First-principles data

Crystal & Space group & Functional & Elastic shear modulus [GPa] & Young's modulus E [GPa] \\
\hline
γ-InSe & R3m & r²SCAN+rVV10 & 15 & 39 \\
LuRh$_{3}$B$_{2}$ & P6/mmm & r2SCAN & 115.1 & 296 \\
LaCo$_{2}$B$_{2}$ & I4/mmm & PBE & 82.6 & 206 \\
YNiPdIn & F$\bar{4}$3m & r2SCAN & 36 & 97 \\
Cs$_{3}$TlCl$_{6}$ & F$\bar{4}$3m & r2SCAN & 6 & 15 \\
KSb(PO$_{4}$)$_{2}$ & C2/m & r2SCAN & 28 & 70 \\
CoNi2Be4B3 & Cmc21 & PBE & 122 & 303 \\
BiFeO$_{3}$ & P31c & r²SCAN+U & 28.9 & 78 \\
La2Au2In & P4/mbm & r2SCAN & 24 & 65 \\
BaSrMo$_{2}$O$_{6}$ & P4/mmm & r2SCAN & 89 & 230 \\
RbU$_{2}$O$_{6}$ & Pmc2$_{1}$ & r2SCAN & 36.4 & 90.4 \\
U$_{2}$O$_{3}$Cl$_{4}$ & C2/m & r²SCAN+rVV10 & 19 & 49 \\
TiB$_{4}$ & Cmcm & PBE & 237 & 539 \\
Ta$_{5}$Ge$_{3}$ & I4/mcm & r2SCAN & 108 & 277 \\
Ce$_{3}$PaSc$_{2}$ & I4$_{1}$/amd & r2SCAN & 25.2 & 63 \\
VTc$_{2}$Rh & Cmcm & r2SCAN & 68 & 188 \\